When RuNiGe2 [P21] is calculated with SevenNet-l3i5 (machine-learned potential), the heat of formation is -0.29 eV atom⁻¹.